We ran r2SCAN+U on a (001)-oriented surface of CrVO4-type FeVO$_{4}$ (top layer a half-occupied layer of Fe, then O) and found that its isotropic surface stress f (tensile positive) is 0.0 N/m.